Calculations on the reaction Co(acac)3(g) + Al(CH3CH(CH2)CH3)3(g) → CoAl(s) + 3 CH3C(CH2)CH3(g) + 3 CH3CCH(g) + 6 CO(g) + 6 H2(g) (acac: acetylacetonate) with r²SCAN+rVV10//rev-vdW-DF2 (remark: this method missed its lab check, putting depositions too far uphill) yield an electronic reaction energy of 17.93 eV, a reaction free energy with each gas at 1 bar (200 °C) of 4.25 eV, a reaction free energy with each gas at 1 bar (300 °C) of 1.84 eV and a reaction free energy with each gas at 1 bar (400 °C) of -0.57 eV.
Calculations on a full inhibitor layer of HCOOH (bound by HCOOH + OH* → CHO2* + H2O) on OH-terminated amorphous SiO2 (4.1 OH nm⁻²) (inhibitor coverage 4.1 nm⁻² (molecules), 1.45 nm² cell) with r²SCAN+rVV10 (remark: one patch of a glass that a learned potential made; the full layer is unfavourable at 200 °C and 100 Pa; the slab has a lower form) yield a diameter of the widest opening once the most weakly held molecule is removed of 4.8 Å, a fraction of the surface covered by the molecules' van der Waals spheres of 0.53, a diameter of the widest opening of 4.7 Å and a mean height of the molecules' top atoms above the surface of 1.2 Å.
Calculations on cleavage of the Si(CF3)Cl–Cl bond in gas-phase Si(CF3)Cl2 with ωB97M-V//ωB97X-D3(BJ) (remark: not checked against measurements) yield a bond dissociation energy at 0 K of 3.11 eV.
Calculations on Si-terminated hexagonal MoSi2(10-11) with adsorbed CH4 with r²SCAN+rVV10//rev-vdW-DF2 (remark: the same calculation in rev-vdW-DF2 missed its lab check on binding energies) yield a harmonic free energy of adsorption at 10 Pa (200 °C) of 0.65 eV, a harmonic free energy of adsorption at 10 Pa (300 °C) of 0.80 eV and a harmonic free energy of adsorption at 10 Pa (400 °C) of 0.95 eV.
Calculations on N at the Cu(111)/N-terminated TiN(111) coincidence interface (1 solute per 0.66 nm², 4:3 surface unit cell match, twist angle 30°, TiN strain -2.4% and -2.4%) with RPBE (remark: the same calculation in r2SCAN missed its lab check; an idealized interface, with no sites tried inside the TiN) yield a Rice-Wang change in the work of separation per solute atom (negative if embrittling) (solute on the TiN fracture surface) of -1.82 eV.
Calculations on H3PO4 attack on a Ge(SiH3)(OH)2-SiH3 cluster representing SiGe with Ge–Si bond rupture in aqueous medium (direct mechanism with no adduct intermediate, 3 additional explicit waters, etchant concentration 1 mol/L) with r²SCAN-D4/SMD//B3LYP-D4 (remark: this method missed its lab check; the change with temperature is unreliable; ωB97M-V's barriers for Ge and SiGe are far above those from measured etch rates) yield a log10 of the Eyring rate per bond in s⁻¹ (80 °C, 1 mol/L of etchant) of -10.7 and a log10 of the Eyring rate per bond in s⁻¹ (160 °C, 1 mol/L of etchant) of -8.5.
With DFT (PBEsol), we obtain for polar orthorhombic (Pca21) Hf0.5Zr0.5O2 with La on 6.25% of the cation sites and compensating vacancies on 1.56% of the O sites (coherent with the (111) plane of the polar phase at 0% biaxial strain, in its own most stable orientation, one SQS supercell (Hf15Zr15La2O63)) (remark: not checked against measurements) an energy relative to the polar Pca21 film of 0.0 meV per formula unit.
With r²SCAN+SOC, we obtain for Ta6Zn7 in R-3m, #166 (r2SCAN-relaxed structure) a product ρλ of resistivity and mean free path (constant mean free path, along a) of 41.0 ×10⁻¹⁶ Ω m², a product ρλ of resistivity and mean free path (constant mean free path, along c) of 23.3 ×10⁻¹⁶ Ω m² and a product ρλ of resistivity and mean free path (constant mean free path, from the conductivity's mean over directions) of 32.7 ×10⁻¹⁶ Ω m².